When a Ga atom (neighbours O at 1.84, 1.85 and 1.94 Å; H at 1.58 Å; nearest metal Ga at 3.02 Å; 1.58 Å from the defect) at an O vacancy holding one H (charge -1; as H on metal; the missing O was bonded to 2 Ga and 1 Zn; nearest metals Ga at 1.8 Å, Zn at 2.0 Å, Ga at 2.8 Å, Zn at 3.1 Å and Zn at 3.6 Å) in low-density a-InGaZnO$_4$ model with ρ = 5.24 g·cm⁻³ is calculated with r2SCAN ΔSCF (remark: not checked against measurements; a learned potential made the glass; it may ionize in a larger cell; metals trap two of the electrons, and in HSE06 such forms are almost never as stable as charge +1; without the cell's charged background, about 0.2 eV higher per unit of positive charge), the core-level Ga 2p binding-energy shift (relative to its element's mean in the defect-free film) is 0.25 eV.